ωB97M-V//r2SCAN+rVV10 gives SiH₂Cl₂ on H-terminated Ge(111), all top-layer Ge dangling bonds capped by H (adsorbed without dissociation, 0.80/nm²) (remark: not checked against measurements) an adsorption energy (negative if bound) of -0.29 eV.